Calculated properties

crystal, space group, functional, colour CIELAB (L*), colour CIELAB (a*), colour CIELAB (b*), colour CIELAB (C*)
Zr₃Cu₂Si₄, "C2/m, No. 12", r2SCAN, 77, 0.00, 2, 2
NbBe2, Fd-3m, r2SCAN, 78, 0.00, -5, 5